First-principles data

r2SCAN gives P at a vacancy trap on the W sublattice of hexagonal tungsten carbide (WC) [#187] (P next to 3 C and 1 W) a ħω_min of the three P normal modes (frozen host) of 26 meV, an intermediate ħω of the three localized P modes in a rigid host lattice of 26 meV and a highest P vibrational frequency ħω in the rigid-lattice approximation of 45 meV.

RPBE gives a single Pd adatom at a B step (with a triangular microfacet) of Ir(111) (remark: the same calculation in r2SCAN+rVV10 missed its lab check on metal adatoms) an adsorption energy at the step foot, relative to the free atom (negative = bound) of -3.488 eV.

r2SCAN ΔSCF gives the complex formed by substitutional Al on the Zn site and a vacant Zn site (Al$_\text{Zn}$–Va$_\text{Zn}$) in zinc selenide (ZnSe) (charge -1, atom: Se with 1 Al at 2.35 Å and 2 Zn at 2.44 Å, 2.4 Å from the defect) (remark: such values missed their lab check, which had only other elements) a Se 3d core-level binding energy shift from the defect-free crystal of -0.55 eV, an initial-state Se 3d binding-energy shift with respect to the pristine crystal of -0.65 eV and a screening contribution to the Se 3d binding-energy shift with respect to the pristine crystal of 0.10 eV.

r2SCAN ΔSCF on r2SCAN+rVV10 geometries predicts that an O atom (bonded to C and Hf; one of 4 alike) of intact adsorbed Hf(OEt)4 on amorphous SiO2 with 4.1 Si-CH3 per nm² (coverage 0.34 per nm²) (remark: not checked against measurements; one small patch, and a learned potential made the glass) has a core-level O 1s binding-energy shift (relative to O bonded to C and Hf in gaseous Hf(OEt)4, a mean over 4 such atoms) of -0.91 eV, an initial-state part of the O 1s shift (relative to O bonded to C and Hf in gaseous Hf(OEt)4, a mean over 4 such atoms) of -0.38 eV and a final-state (screening) part of the O 1s shift (relative to O bonded to C and Hf in gaseous Hf(OEt)4, a mean over 4 such atoms) of -0.53 eV.

LAK on r2SCAN geometries gives an O atom (bonded to 1 In, 2 Ga and 1 Zn; 2.83 Å from the defect) at an O vacancy (charge +2; the missing O was bonded to 1 Ga and 3 Zn; nearest metals Zn at 1.7 Å, Ga at 2.3 Å, Ga at 2.6 Å, Zn at 2.8 Å and Zn at 2.8 Å) in amorphous In-Ga-Zn oxide (In:Ga:Zn = 1:3:6) (remark: such values missed their lab check; a learned potential made the glass; includes a lasting rearrangement of the glass) a ¹⁷O quadrupolar coupling constant C_Q of -1.78 MHz.

DD-RSH-CAM gives substitutional Ba (Ba$_\text{Ge}$) in germanium (Ge) (remark: an unsure finite-size correction; not converged with the cell's size; a charge may not be stable; unreliable, as a larger cell changes the relaxation energy greatly; this method missed its lab check on levels) a reorganization energy for electron capture by the q = 0 defect of 0.21 eV.

transition-state theory on RPBE//r2SCAN+rVV10 gives the reaction O-H* + WF6 → O-WF5* + HF (first ligand exchange) on Si$_{0.5}$Ge$_{0.5}$(100) with Si–OH and Ge–H on each Si–Ge dimer, placed on alternate sides of the dimer row (1.22 nm² cell) (remark: r2SCAN+rVV10 missed its lab check on barriers; one random arrangement of the alloy) a log rate (base 10, s⁻¹ per free site) with the gas at 1 Torr as the initial state, at 100 °C of -14.4, a log rate (base 10, s⁻¹ per free site) with the gas at 1 Torr as the initial state, at 200 °C of -11.3, a log rate (base 10, s⁻¹ per free site) with the gas at 1 Torr as the initial state, at 300 °C of -9.2 and a log rate (base 10, s⁻¹ per free site) with the gas at 1 Torr as the initial state, at 400 °C of -7.7.

DD-RSH-CAM gives substitutional Ca on the Y site (Ca$_\text{Y}$) in YAG (YAG) (remark: a lower state may be missing; a further charge may be stable; this method missed its lab check) a highest stable charge state of 3 e and a q$_{min}$ (lowest stable charge state) of -1 e.

r2SCAN gives the NiAl(110)/O-terminated α-quartz SiO$_{2}$(0001) coincidence interface with Ta substituted on Al sites (substituting for Al 0.9 Å from the interface plane, one solute atom per 1.74 nm², matched at 15:8 surface cells, rotated by 30°, SiO2 strained by 2.9% and 0.8%) (remark: not checked against measurements; an idealized interface, with no sites tried inside the SiO2; the partner has distorted) an E$_{seg}$ relative to a substitutional site in bulk NiAl (negative if bound) of -0.86 eV.

PBEsol predicts that the band of the antisymmetric C-H stretch of CH3 bonded to three Mo (the lower in wavenumber of 2 such; one mode per cell) at the reacting site after the step AlMe3 → AlMe2* + Me* on adsorbate-free Mo(110) (1.1 nm² cell) (remark: not checked against measurements; the product may have lower forms) has an IR band intensity per simulation cell (electric field along the surface normal) of 0.0 km/mol.

HSE06-D3(BJ)//r2SCAN+rVV10 predicts that the etch step CH3Cl(g) → CH3 (on 1 O) + Cl (on 1 Al), with the surface's O-Al and O-Al formed, and O-Al parted (CH3Cl breaking its C-Cl bond) on pristine amorphous Al$_{2}$O$_{3}$ (1.11 nm² cell) (remark: one patch of a glass that a learned potential made) has a theoretical HOMO–LUMO gap of the thin slab before the step, including surface states of 5.36 eV, an E$_{HOMO}$ (slab, before reaction, vs. vacuum) of -8.05 eV, a vacuum-aligned LUMO level of the starting slab of -2.69 eV, a theoretical HOMO–LUMO gap of the thin slab at the transition state, including surface states of 4.41 eV and a theoretical HOMO–LUMO gap of the thin slab with the reaction products adsorbed, including surface states of 4.71 eV.

rev-vdW-DF2 predicts that ZrBr$_{4}$(ads) → ZrBr$_{3}$(ads) + Br(ads) on Al-terminated D023-ZrAl$_{3}$(110) (remark: this method puts whole depositions too far uphill) has a ΔE$_{rxn}$ (species adsorbed separately) of 0.32 eV.

r2SCAN predicts that a single interstitial Ir atom in a-Y$_{2}$O$_{3}$ (charge -1, mean over cells' lowest sites) (remark: a learned potential made the glass) has a Q$_{B}$(Ir) of -0.67 e and a total spin moment of the cell of 0.0 Bohr magnetons.

r2SCAN+rVV10 gives initially bare GaN(10-10), after replacing 2 N by 3 O at 2.0 places per nm² (0.99 nm² cell) a no. of broken back bonds (whole cell) of 0.

binary-encounter-Bethe (BEB) theory on G0W0 levels//ωB97X-D3(BJ) predicts that gaseous AsEt (name: ethylarsenic) (remark: not checked against measurements) has a σ$_{ion}$ (total, electron impact, 70 eV) of 10.4 Å², a σ$_{ion}$ (total, electron impact, 100 eV) of 9.79 Å², a σ$_{ion}$ (total, electron impact, 200 eV) of 7.38 Å², a σ$_{ion}$ (total, electron impact, 500 eV) of 4.16 Å² and a σ$_{ion}$ (total, electron impact, 1000 eV) of 2.48 Å².

HSE06 on r2SCAN geometries gives a Zn atom (bonded to 4 O; 2.40 Å from the defect) at interstitial H (charge +1; as a hydroxyl; nearest metals Zn at 2.4 Å, Zn at 2.5 Å, Zn at 2.5 Å, In at 2.6 Å and In at 3.0 Å) in amorphous In-Ga-Zn oxide (In:Ga:Zn = 2:1:2) (remark: such values missed their lab check; a learned potential made the glass; includes a lasting rearrangement of the glass) a zinc-67 quadrupolar coupling C_Q of 21.0 MHz.

HISS gives oxygen vacancy with incorporated sulfur near the interface between amorphous SiO$_{2}$ and the amorphous InGaZnO$_{4}$ beneath it (5.6 Å into the amorphous SiO2 from interface 1) (remark: one site in one model; a lower state of another sort isn't counted; not checked against measurements) a passivation reaction energy (negative if exothermic) exchanging atoms with orthorhombic S$_{8}$, Fermi level at mid-gap of amorphous InGaZnO$_{4}$ of 1.37 eV and a passivation reaction energy using H$_{2}$S as the source and giving off H$_{2}$ (negative for exothermic), with E$_{F}$ at mid-gap of amorphous InGaZnO$_{4}$ of 1.87 eV.

PBEsol gives randomly placed Cu atoms on Hf sites in HfN [Fm-3m] (2.9 per 100 lattice sites, or 6% of the Hf sites) a root mean square deviation (RMSD) of atomic positions from the lattice sites of 0.12 angstrom and a greatest principal strain in any simulation cell with respect to the perfect crystal of equal volume, uncertain by ≤2 points of 0.1 %.

r2SCAN+rVV10 predicts that an isolated Mg adatom on Al(111) (remark: this method missed its lab check on barriers) has a lowest hopping diffusion barrier of 0.032 eV.

harmonic transition-state theory on r2SCAN+rVV10//rev-vdW-DF2 gives the reaction Rh(CH2CHCHCH2)(Cp)* → Rh(CH2CHCCH2)(Cp)* + H* on Rh(111) precovered with 1.9 (Cp) per nm² (1.57 nm² cell) (remark: the same calculation in rev-vdW-DF2 missed its lab check on clean surfaces' barriers; DFT didn't follow the whole path; the slab's lower magnetic state isn't used; may be too fast, as any rise to the separated fragments isn't counted) a log10 of the reactive sticking probability at 300 °C, assuming no blocking by the layer of 0.0.

rev-vdW-DF2 on r2SCAN+rVV10 geometries gives single Ca atom on suspended 1H-MoS$_{2}$ monolayer with three S-column vacancies surrounding a single ring (remark: the same calculation in r2SCAN+rVV10 missed its lab check) a transition-state energy relative to the isolated atom, for passage through the sheet of -1.41 eV and an energy at the top of the pass-through path measured from the adatom state on the pristine monolayer of -0.06 eV.

BEEF-vdW on rev-vdW-DF2 geometries predicts that an ordered monolayer of the phosphonic acid C7H9O3P (R-PO(OH)2 → RPO3H* + H*, R = benzyl, H* on a surface anion) on pristine m-HfO$_{2}$(001) (remark: not checked against measurements; the surface may rebuild to a lower form; a small difference, which magnifies errors; at one density or more, includes a rearrangement of the surface; at one density or more, protons moved, so the layer isn't quite the equation's product) has a differential reaction energy per molecule from 2.53 to 3.79 molecules/nm² (negative = favorable) of -2.0 eV.

LAK on r2SCAN geometries predicts that Si$_{3}$Ge:Bi (P-4m2, [Bi] = 3.8×10²⁰ cm⁻³, 1.04% of Si sites) (ordered alloy, periodic array of neutral dopants, site beside 2 Si and 2 Ge, at the undoped r2SCAN lattice, site symmetry mm2, no spin-orbit coupling) (remark: not checked against measurements; another form is close in energy, and other methods may prefer it) has a number of conduction-band electrons per donor of 1.

r2SCAN molecular dynamics gives the recoil ejection of Ni from the surface of pristine (100) facet of NiO (kick along the outward normal to the Ni atom, which has 5 Ni-O bonds to the surface and lies 0.01 Å below the highest atom, 1.38 nm² cell at 0 K) (remark: not checked against measurements) an E$_{th}$ for recoil ejection of 8.56 eV and a recoil threshold in units of the frozen-atom removal energy of 1.06.

ωB97M-V/C-PCM//B3LYP-D4 predicts that Si-Br scission by HF$_{2}$⁻ (aq., Si(SiH$_{3}$)$_{3}$-Br cluster for post-halogen-etch Si) (1 further explicit water, etchant at 1 mol/L, associative path) (remark: this method missed its lab check; no saddle was found, so a constrained structure stands in for it; with so few waters the separated reactants lie too high, so the etchant seems too reactive) has a G$_{rel}$(TS2) at 25 °C (Si–Br bond rupture, isolated reactants = 0) of -20.4 kJ/mol.

RPBE//rev-vdW-DF2 predicts that atomic H adsorbed on Si-terminated C54-TiSi2(111) precovered with 1.7 C6H6 per nm² (1.82 nm² cell) (remark: the same calculation in rev-vdW-DF2 missed its lab check on clean surfaces) has a reaction energy of formation from gaseous H$_{2}$ of -0.19 eV.

r2SCAN gives an In atom (bonded to 5 O; 2.73 Å from the defect) at an O vacancy holding two H (charge +2; as one H on metal and a hydroxyl; the missing O was bonded to 2 In, 1 Ga and 1 Zn; nearest metals Zn at 2.0 Å, In at 2.2 Å, In at 2.3 Å, Ga at 2.5 Å and In at 3.4 Å) in a-InGaZnO (In:Ga:Zn = 1:2:1) (remark: not checked against measurements; a learned potential made the glass; without the cell's charged background, about 0.2 eV higher per unit of positive charge; with the core hole its sign may differ) an In 1s binding energy shift in the initial-state approximation, relative to the In mean in the pristine film of 0.68 eV and an initial-state indium 1s core-electron binding energy minus that of the same atom without the defect of 0.54 eV.

HSE06 on r2SCAN geometries predicts that a Ga atom (bonded to 4 O; 3.69 Å from the defect) at an O vacancy holding two H (charge +2; as one H on metal and a hydroxyl; the missing O was bonded to 4 In; nearest metals In at 2.1 Å, In at 2.5 Å, In at 2.6 Å, In at 3.1 Å and In at 3.7 Å) in amorphous In-Ga-Zn oxide (In:Ga:Zn = 3:1:1) (remark: such values missed their lab check; a learned potential made the glass; the sign means little, as η is near 1) has a ⁷¹Ga QCC (C_Q) of -23.5 MHz.

ωB97X-D3(BJ) predicts that gaseous Co(EtCp)I has a dipole moment of 3.87 D.

RPBE ΔSCF on r2SCAN+rVV10 geometries predicts that an O atom (bonded to H and C, and to 2 Ta of the surface) of intact adsorbed iPrOH on adsorbate-free Ta(110) (coverage 0.81 per nm²) (remark: at best metastable, as a reacted form is lower) has an O 1s core-level binding energy relative to E$_{F}$ (calibrated against one experimental peak) of 533.63 eV.

r2SCAN + harmonic transition-state theory predicts that C hopping between interstitial positions in trigonal diniobium nitride (Nb$_{2}$N) [#162] (at rest C takes a site of N and pushes that atom out, in the fastest direction, within the (001) plane) (remark: not checked against measurements; the lowest interstitial has a host atom off its site, which may take a high barrier to reach; in the undisturbed crystal it would dissolve less, bind to vacancies more strongly and perhaps move faster; reaching this path from the most stable site may cost more) has a common logarithm of the diffusion constant in m² s⁻¹ at 100 °C of -48.4, a common logarithm of the diffusion constant in m² s⁻¹ at 400 °C of -29.8, a common logarithm of the diffusion constant in m² s⁻¹ at 800 °C of -21.3, a diffusion E$_{a}$ (local Arrhenius slope, 400 °C) of 3.07 eV and a log₁₀[D₀/(m² s⁻¹)] at 400 °C of -6.8.

LAK on r2SCAN geometries gives an O atom (bonded to 2 In and 2 Zn; to 2 In and 1 Zn without the defect; 3.90 Å from the defect) at interstitial H (charge +1; as a hydroxyl; nearest metals Zn at 2.4 Å, Zn at 2.6 Å, Zn at 2.8 Å, Ga at 2.9 Å and In at 3.0 Å) in a-InGaZnO (In:Ga:Zn = 1:1:2) (remark: such values missed their lab check; a learned potential made the glass; includes a lasting rearrangement of the glass) a ¹⁷O quadrupolar coupling constant C_Q of -1.77 MHz.